Computed values

| Crystal | Symmetry | System | Method | Remark | γ_surf [J/m2] |
|---|---|---|---|---|---|
| AlBN2 | Cm | (010) surface, 5.3 Å film | optB88-vdW | doubtful: it includes the strain energy of another functional's geometry | 2.18 |